{"formula": "the aqueous conversion of [Y(C6H4O7)(H2O)5]⁻ (dodecahedral, singlet, ligand bound by 1 alcohol O and 2 carboxyl O) to [Y(C6H5O7)(OH)(H2O)3]⁻ (capped trigonal prismatic, singlet, ligand bound by 1 alcohol OH and 2 carboxyl O, protonated at coordinated alcohol O)", "case": "balanced by liquid water; ligand, in any protonation state: citrate", "xc": "LC-ωPBE-D3(BJ)/SMD//B3LYP-D4 with no outer waters", "remark": "not checked against measurements", "ΔG° at 25 °C [kJ/mol]": -10.7}
{"formula": "aqueous conversion of [La(C5H7O2)(OH)(H2O)4]⁺ (distorted pentagonal bipyramidal, singlet, ligand bound by 2 carbonyl O) to [La(C5H7O2)(OH)(H2O)3]⁺ (trigonal prismatic, singlet, ligand bound by 2 carbonyl O)", "case": "balanced by liquid water; ligand, in any protonation state: acetylacetonate", "xc": "r²SCAN-D4/SMD//B3LYP-D4 with no outer waters", "remark": "not checked against measurements", "ΔG° at 25 °C [kJ/mol]": 2.4}
{"formula": "aqueous conversion of [Co(C2H3O2)(OH)(H2O)4]⁺ (octahedral, singlet, ligand bound by 1 carboxyl O) to [Co(C2H3O2)(OH)(H2O)3]⁺ (octahedral, singlet, ligand bound by 2 carboxyl O)", "case": "balanced by liquid water; ligand, in any protonation state: acetate", "xc": "r²SCAN-D4/SMD//B3LYP-D4 with no outer waters", "remark": "not checked against measurements", "ΔG° at 25 °C [kJ/mol]": 9.6}
{"formula": "aqueous conversion of [Cu(CN)2(H2O)]⁻ (T-shaped, singlet, ligand bound by 2 C) to [Cu(CN)2]⁻ (linear, singlet, ligand bound by 2 C)", "case": "balanced by liquid water; ligand, in any protonation state: cyanide", "xc": "ωB97M-V/SMD//B3LYP-D4 with no outer waters", "remark": "not checked against measurements", "ΔG° at 25 °C [kJ/mol]": -5.9}